According to DFT-LDA, 1T-platinum diselenide (P-3m1) (pressurized to 0.5 GPa) (remark: without LO-TO splitting) has a highest optical phonon frequency at Γ of 220 cm-1.